{"compound": "Ga2Al2SrS7", "space_group": "P-1, #2", "method": "DFT (PBEsol)", "calculated band gap [eV]": 2.15}